DFT results

* wurtzite InN (P63mc), +1.2% biaxial strain in the (0001) plane: PBEsol Debye temperature (elastic) 375.5 K [lab value: unstrained InN (P63mc): Debye temperature 660 K (calorimetric, fit over narrow temperature range, heat capacity Debye fit)]
* tetragonal Mg2AgPdSb2 (P-4m2, no. 115): PBEsol bulk modulus B 77 GPa